Computed values

Cs₂Ag₂ZrTe₄ in C222, no. 21
functional: HSE
calculated E_gap: 2.07 eV

Sc3SnN in Pm-3m
functional: r²SCAN
resistivity ρ at 300 K: 33.2 μΩ cm

Ti₃Se₂S₄ in C2/m, no. 12, temperature: 600, bands: hse06, doping: 21
functional: Boltzmann transport at a constant relaxation time (r2SCAN's bands fitted to HSE06's, with spin-orbit coupling)
Seebeck coefficient at 600 K and a hole concentration of 10²¹ cm⁻³ in the constant relaxation time approximation: 43 uV/K
hole transport effective mass at 600 K and a carrier density of 10²¹ cm⁻³: 0.47 m₀
Nv*K* (p = 10²¹ cm⁻³, T = 600 K): 1.9
power factor S²σ at optimal hole doping at 600 K for a relaxation time of 10 fs: 19.5 μW/(cm K²)
best-axis power factor S²σ at optimal hole doping at 600 K for a relaxation time of 10 fs: 29.2 μW/(cm K²)
thermoelectric power factor (PF) anisotropy ratio, best/worst axis, with hole doping optimised for the best axis (T = 600 K): 30.1

AgAu₂ in I4/mmm, no. 139
functional: r²SCAN
mean atomic volume: 17.5 Å³ per atom

Sr2TiGeO6 in Fm-3m
functional: r2SCANh
calculated Eg^dir: 4.10 eV
crystal density: 5.74 g/cm3

Rb₂TaNbO₆ in C2/m, no. 12
functional: r²SCAN
calculated E_gap: 3.68 eV

TcIr₂ in I4/mmm, no. 139
functional: r²SCAN
mean atomic volume: 14.2 Å³ per atom

NiP8 in C2/m
functional: r2SCAN+rVV10
calculated Eg^dir: 0.83 eV

TiCuAl₂ in P4/mmm, no. 123
functional: r²SCAN
TD-DFT optical penetration depth δp at λ = 30.4 nm: 20.5 nm
TD-DFT optical penetration depth δp at λ = 58.4 nm: 35.3 nm
TD-DFT reflectivity R at λ = 30.4 nm: 0.41 %
TD-DFT reflectivity R at λ = 58.4 nm: 4.4 %

Rb₃BP₂ in P4₂/mnm, no. 136
functional: r2SCAN+rVV10
crystal density: 2.63 g/cm3
cohesive energy: 3.06 eV/atom

BaPd₂In₂ in P4/nmm, no. 129, wavelength: 532, thickness: 10
functional: PBEsol, for the best-conducting or the mean polarisation
energy of the first plasmon for the polarisation of highest conductivity or averaged over polarisations: 10.05 eV

SbSI in P3m1
functional: r2SCAN+D4
calculated Eg^dir: 1.74 eV
measured: SbSI (phase not stated): smallest direct gap = 2.03 eV (thermoabsorption)

Rb₆Na₂Sb₂S₉ in P3̄m1, no. 164
functional: DD-r2SCANH with spin-orbit coupling
calculated E_gap: 3.52 eV

double perovskite Sr₂ScTaO₆ in P2₁/c, no. 14
functional: GGA-PBEsol
total magnetic moment per atom: 0.00 μB per atom

SrYSi₂ in Amm2, no. 38
functional: r²SCAN
mean atomic volume: 24.5 Å³ per atom

Al₂TeS₄ in C2/m, no. 12
functional: r2SCAN+rVV10
formation energy from the elements: -0.83 eV/atom

CsTa(BO3)2 in R-3m
functional: HSE
calculated E_gap: 4.57 eV

Ra₂Pb(BO₃)₂ in C2/m, no. 12
functional: DD-r2SCANH with spin-orbit coupling
DD-r²SCANH direct–fundamental gap difference Eg,dir − Eg: 0.31 eV

PbTe in R-3m
functional: r2SCAN+rVV10
total magnetic moment per atom: 0.00 μB per atom

Al2TeO6 in P312
functional: r2SCAN+rVV10
total magnetic moment per atom: 0.00 μB per atom

MgTiCl₆ in R3, no. 146
functional: DD-r2SCANH
calculated E_gap: 4.63 eV

Ti6SbTe in Pm-3
functional: PET-OMAD
temperature derivative of pressure at constant volume and 300 K from a machine-learned interatomic potential: 4.02 MPa/K

ScZrN2 in R-3m
functional: GGA-PBEsol
ω_log: 41.1 meV
London magnetic penetration depth of the defect-free crystal: 36 nm
coherence length ξ of the defect-free superconductor: 418 nm
Fermi-surface variation of the superconducting energy gap Δ: 37 %
λ⟨ω²⟩: 1050 meV²

CsCd4As2I3 in P42/mmc
functional: r2SCAN+rVV10
effective hole mass mh* along the direction of largest mass: 44.97 m₀
energy separation between the highest and second-highest valence bands at the VBM k-point: 0.00 eV
minimum energy separation to the next conduction band for states near the CBM: 0.12 eV
minimum energy spacing between the highest and second-highest valence bands near the band edge: 0.00 eV
energy separation between the CBM and the opposite-spin conduction band edge: 0.00 eV
energy separation between the VBM and the opposite-spin valence band edge: 0.00 eV

calcium carbodiimide in R3̄m, no. 166
functional: r2SCAN+rVV10 with independent particles and HSE06's gap, at long wavelengths
zero-frequency birefringence at the independent-particle level: 0.558
zero-frequency IPA refractive index n(0): 1.84

PbAuSe in P2₁3, no. 198
functional: r²SCAN
calculated E_gap: 0.00 eV

B2 AuCd in Pm-3m
functional: r2SCAN, from the optical spectrum
plasma frequency ωp of the free electrons: 9.14 eV

titanium sesquioxide in P4̄m2, no. 115
functional: r2SCAN+rVV10
quasi-static Q_LSPR (−ε1/ε2) at 633 nm: 0.26
reflectivity at 633 nm: 51 %
polarization-dependent reflectance difference (633 nm): 13 points
daylight transmittance at a film thickness of 10 nm: 49 %

ThAuSb in P4/nmm, no. 129
functional: r²SCAN
mean atomic volume: 27.5 Å³ per atom

Ca₅MgTi₆O₁₈ in P3, no. 143
functional: r²SCAN
total magnetic moment per atom: 0.00 μB per atom

Pd₅AlI₂ in I4/mmm, no. 139
functional: rev-vdW-DF2
formation energy from the elements: -0.41 eV/atom

CaNi₂Si in Pnma, no. 62
functional: r²SCAN
total magnetic moment per atom: 0.00 μB per atom